DFT results

Ni4Au in R-3m, at 2 GPa; MS1; density of states within about 0.2 eV of the Fermi level 1.058 states/eV per atom; spin polarisation near the Fermi level -71.55 %; largest spin moment on one atom 0.836 μB
GeC2N4 in Pn-3m, using the SiC2N4 cell parameters; DD-r2SCANH; calculated band gap 7.9 eV
Sc4Ag4AlIn3 in Imm2; GGA-PBEsol (remark: doubtful: it relaxed to a cell whose proportions differ from the given one's by over 8%); bulk modulus 86 GPa
W5Cr in P4/mmm; HSE; calculated band gap 0.0 eV
Sc3AsS2 in Immm; r²SCAN; formation energy -2.0 eV per atom
LiNbO3-type MgTiO3; GGA-PBEsol; hole mass (harmonic mean over directions) 1.872 m_e; shear modulus (Hill average) 84.05 GPa; Young's modulus (Hill average) 216.6 GPa; elastic constant C11 318.5 GPa; elastic constant C12 128.3 GPa
Sr2RuRhGe2 in P-4m2; PET-OMat-S (machine-learned potential) (remark: doubtful: it relaxed to a cell whose proportions differ from the given one's by over 8%); formation energy -0.6 eV per atom
NaBiSeTe in R3m; HSE; formation energy -0.7 eV per atom
AlB2P2Sb in P3m1; revTPSS; formation energy 0.0 eV per atom
LiRuBi2O6 in R3; SevenNet-l3i5 (machine-learned potential) (remark: not the ground state); volume 13 Å³ per atom
BiSbSe2Te in Cm; vdW-DF3-opt1; volume 29 Å³ per atom
BiSb3S4Se2 in Cm; optPBE-vdW; formation energy -0.4 eV per atom
In5N4As in Imm2; GGA-PBEsol; bulk modulus 111 GPa
Na4GaI2Cl3 in Cm; GGA-PBEsol; static dielectric constant 13
HfZrMn4 in F-43m; PET-OMat-S (machine-learned potential); volume 14 Å³ per atom
BaSrI2Br2 in Pmn21; r2SCAN+D3(BJ); mean electron effective mass 0.52 electron masses
Ta2CrIr in P4/mmm, biaxially strained by -3.6% in the (001) plane, cell otherwise fixed; PET-OMAD-S (machine-learned potential) (remark: without LO-TO splitting); highest zone-center phonon frequency 297 cm⁻¹
Ti4Si3Pd in P4/mmm; HSE; volume 14 Å³ per atom
Cu3AuZn4 in P4/mmm; LDA+SOC; density of states within about 0.2 eV of the Fermi level 0.253 states/eV per atom
CsNaPH in P3m1, at 3 GPa; GGA-PBEsol; lowest optical phonon at the zone centre (negative if imaginary) 118.5 cm⁻¹; mean electronic relative permittivity 5.225; long-wavelength refractive index (mean over directions) 2.286; birefringence (extraordinary less ordinary index) -0.021
Zn3Sc2Os in P4/mmm; SevenNet-0 (machine-learned potential); lowest optical phonon at the zone centre (negative if imaginary) 65.36 cm⁻¹
LaAgAl6 in P4/mmm; HISS+SOC; density of states within about 0.2 eV of the Fermi level 0.188 states/eV per atom
SnMg3O4 in P-4m2; MACE-MPA-0 (machine-learned potential); lowest optical phonon at the zone centre (negative if imaginary) 24.70 cm⁻¹
Ba2AgAuP2 in P-6m2; r²SCAN; density 6.833 g/cm³; mean distance to the nearest neighbour 2.860 Å; lattice constant a 4.464 Å; lattice constant c 9.032 Å; mean distance from the P site to its 3 nearest neighbours 2.577 Å
ZrSn6 in Fm-3m; MS-PBEl; volume 27 Å³ per atom
Al7P4As3 in R3; BEEF-vdW; mean electron effective mass 0.34 electron masses
Ge5SSe3Te in R3m; r²SCAN; lattice constant a 3.946 Å; lattice constant c 53.40 Å; density 5.255 g/cm³; mean distance to the nearest neighbour 2.642 Å; shortest distance from Se to its first shell of neighbours 2.628 Å; longest distance from Se to its first shell of neighbours 3.181 Å
CdMgTe2 in P4/mmm; HSE; calculated band gap 0.0 eV
Y2Ni2Te in P-6m2; revTPSS (remark: doubtful: it includes the strain energy of another functional's geometry); formation energy -0.8 eV per atom
scheelite-type BaWO4, shear strain of +1.2% between the [110] and [001] directions; HSE; mean distance to the nearest neighbour 1.937 Å; shortest distance from W to its first shell of neighbours 1.776 Å; longest distance from W to its first shell of neighbours 1.777 Å
Hg2Zn3S2Te3 in Imm2, under uniaxial strain of +2% in the [100] direction; r²SCAN; energy relative to the unstrained cell 1.963 meV/atom; uniaxial stress, positive in tension 1.147 GPa
Fe3NiB2 in Fmm2; r²SCAN; density of states within about 0.2 eV of the Fermi level 0.383 states/eV per atom; spin polarisation near the Fermi level -44.52 %; largest spin moment on one atom 2.624 μB